compound	space group	functional	result	experimental value
LuMg2TaO6	R3	HSE06 hybrid DFT	computed bandgap energy 6.06 eV	-
cubic Rb2GeF6	Fm-3m	PBE0	total magnetic moment per atom 0.00 μ_B/atom	-
Ba2P7Br	P21/m	r2SCAN meta-GGA	cell volume per atom 26.3 Å³/atom	-
Tl2CrCl5	P4/mmm	r²SCAN+U	E_form -1.29 eV atom⁻¹	-
CrTi2Te4	C2/m	r2SCAN meta-GGA	E_form -0.74 eV atom⁻¹	-
LiMnP	P4222	r2SCAN meta-GGA	max. AM spin splitting 0.29 eV; mean altermagnetic spin-splitting energy ⟨ΔE⟩ 0.051 eV; altermagnetic (AM) stabilisation energy ΔE = min(E_non-AM) − min(EAM) 34.8 meV per magnetic atom	-
cesium lithium tungstate (CsLiWO4)	I-4	DFT (PBE)	ρ 4.27 g/cm³; atomisation energy per atom 5.61 eV atom⁻¹	-
LiMnF5	Pmmn	r²SCAN+rVV10	ρ 3.14 g/cm³; energy relative to competing phases 22 meV/atom; atomisation energy per atom 4.17 eV atom⁻¹	-
CuMn2F6	C2/m	r2SCAN meta-GGA	ρ 4.37 g/cm³; atomisation energy per atom 4.23 eV atom⁻¹	-
Ti3O5	Cmc21	r²SCAN+U	ρ 3.92 g/cm³; energy relative to competing phases -11 meV/atom	Ti3O5 (C2/m): density 4.24 g/cm³ (298 K)
LiMnVF6	P42nm	r²SCAN+U	total magnetic moment per atom 0.00 μ_B/atom	-
tetragonal zircon bismuth vanadate	-	r²SCAN+rVV10	ρ 6.33 g/cm³; energy relative to competing phases 18 meV/atom; atomisation energy per atom 5.30 eV atom⁻¹	density 6.25 g/cm³ (dreyerite, X-ray)
V3Ni4Sb4	P-43m	r²SCAN+rVV10	ρ 7.44 g/cm³; energy relative to competing phases 68 meV/atom; atomisation energy per atom 4.36 eV atom⁻¹; D(EF) 0.70 per eV per atom	-
Zn4N2ICl	P21	DFT (PBE)	cell volume per atom 19.5 Å³/atom	-
LiNiF4	I41md	r2SCAN meta-GGA	ρ 3.88 g/cm³; energy relative to competing phases 10 meV/atom; atomisation energy per atom 4.01 eV atom⁻¹	-
Ti2TaSi6	Cmcm	r2SCAN meta-GGA	E_form -0.46 eV atom⁻¹	-